HSE06 gives Cl on O's site in Ca4Si2O7F2 (P21/c) (site 4e at 0.3 0.54 0.84) a charge-state transition level (1+/1-) referenced to the VBM of 5.21 eV and a charge-state transition level (1+/1-) under the CBM of 1.24 eV.